First-principles data

r2SCAN meta-GGA run on filled skutterudite Os4BaAs12 finished: density = 9.35 g/cm³, energy above competing phases = 20 meV/atom, cohesive energy = 4.42 eV/atom, states at Fermi level = 0.65 per eV per atom
r2SCAN meta-GGA run on KMgScF6 in P4mm finished: formation energy = -3.84 eV per atom